Computed values

Ba₂IrGa₂ (R3̄m) / r2SCAN+rVV10 / ρλ figure of merit along the worst transport axis: 122 ×10⁻¹⁶ Ω m²